Compound & System & Method & Remark & Result \\
\hline
MoO(OH)Cl2* dissociation into MoOCl2* and OH* on Mo(111) & - & rev-vdW-DF2 & this method puts whole depositions too far uphill & reaction energy with each species adsorbed separately -0.08 eV \\
the reaction CH3CH2C* → CH3CHC* + H* on Rh(111) & - & optB88-vdW//rev-vdW-DF2 & not checked against measurements & reaction energy with each species adsorbed separately 0.18 eV \\
the reaction SiH4* → SiH3* + H* on Ru(10-11) & - & optB88-vdW//rev-vdW-DF2 & not checked against measurements & reaction energy with each species adsorbed separately -0.92 eV \\
bare copper (110) facet & etch step CCl4(g) → CCl2 (on 2 Cu) + 2 Cl (each on 2 Cu), where the CCl2 is held only through its Cl, with no bond from its C to the surface (CCl4 breaking its C-Cl bond), simulation cell with a 1.08 nm² cross-section parallel to the surface & rev-vdW-DF2//r2SCAN+rVV10 & not checked against measurements; a far lower form of the product probably exists; a structure isn't fully relaxed & reaction energy with the separated reactants as the zero of energy -2.07 eV \\